Simulation summary

monoclinic BiPt2BaSb (space group P21/m, no. 11) by r²SCAN+rVV10 → field gradient Vzz (Ba) -4.65 ×10²¹ V/m², field gradient's asymmetry (Ba) 0.73, quadrupole coupling size (Ba) 26.5 MHz, highest NQR line (Ba) 14.4 MHz, field gradient Vzz (Bi) 12.7 ×10²¹ V/m², field gradient's asymmetry (Bi) 0.10
orthorhombic Ni6Zr3Ge5 (space group Pmmn, no. 59) by r²SCAN → formation energy -0.64 eV/atom
monoclinic AgLaBaO3 (space group P21/m, no. 11) by r²SCAN shifted to the HSE06 gap → onset of direct absorption at 1 per μm 4.17 eV, calculated onset above band gap 0.09 eV, onset of direct absorption at 10 per μm 4.34 eV, direct absorption at 589 nm 0.00 per μm, efficiency of an ideal solar cell 0.5 μm thick by direct absorption 0.0 %
monoclinic Na3CmI6 (space group C2, no. 5) by r²SCAN+rVV10 shifted to the HSE06 gap → refractive index at long wavelengths 1.89, electronic permittivity 3.57, refractive index at 589 nm 1.94, birefringence at long wavelengths 0.006, birefringence at 589 nm 0.007, Abbe number 25
SrCu2Sn2 (space group C2/m) by r²SCAN → calculated band gap 0.00 eV
rhombohedral AgMn3B4O12 (space group R32, no. 155) by r²SCAN+U → volume 9.6 Å³/atom
KZnSbS3 (space group P21/m) by r²SCAN+rVV10 shifted to the HSE06 gap → refractive index at 589 nm (at 17° from c) 2.31, refractive index at 589 nm (at 26° from a) 2.77, refractive index at 589 nm (along b) 2.87
monoclinic Sn2NpTl3S6 (space group C2/m, no. 12) by r²SCAN+rVV10 → sizes of spin moments (with spin-orbit coupling, Np) 2.76 μB